Simulation summary

According to PBEsol, HgBaSbH (P4/nmm) has a resistivity anisotropy ρ_max/ρ_min of 2.09, a ρ_el-ph (T = 300 K, lowest-resistivity direction) of 90.25 μΩ·cm, an electrical resistivity of a square nanowire 8 nm wide at room temperature of 187.2 μΩ·cm, a Drude scattering time τ at room temperature of 15.1 fs, a plasma frequency (PBEsol) of 1.72 eV and a phonon-limited electrical resistivity at 77 K from the Ziman formula of 23.72 μΩ·cm.
At the PBEsol level, L11 PtCu (R-3m) shows a resistivity anisotropy ρ_max/ρ_min of 1.67, a ρ_el-ph (T = 300 K, lowest-resistivity direction) of 2.81 μΩ·cm, an electrical resistivity of a square nanowire 8 nm wide at room temperature of 7.8 μΩ·cm, a Drude scattering time τ at room temperature of 30.6 fs, a plasma frequency (PBEsol) of 7.02 eV and a phonon-limited electrical resistivity at 77 K from the Ziman formula of 0.53 μΩ·cm.
At the PBEsol level, Sn₂Y (Cmcm) shows a resistivity anisotropy ρ_max/ρ_min of 1.69, a ρ_el-ph (T = 300 K, lowest-resistivity direction) of 14.39 μΩ·cm, an electrical resistivity of a square nanowire 8 nm wide at room temperature of 28.1 μΩ·cm, a Drude scattering time τ at room temperature of 10.0 fs, a plasma frequency (PBEsol) of 5.06 eV and a phonon-limited electrical resistivity at 77 K from the Ziman formula of 3.66 μΩ·cm.
At the PBEsol level, NiTh₂C₂ (I4/mmm) shows a resistivity anisotropy ρ_max/ρ_min of 1.51, a ρ_el-ph (T = 300 K, lowest-resistivity direction) of 21.29 μΩ·cm, an electrical resistivity of a square nanowire 8 nm wide at room temperature of 45.8 μΩ·cm, a Drude scattering time τ at room temperature of 25.5 fs, a plasma frequency (PBEsol) of 2.64 eV and a phonon-limited electrical resistivity at 77 K from the Ziman formula of 2.78 μΩ·cm.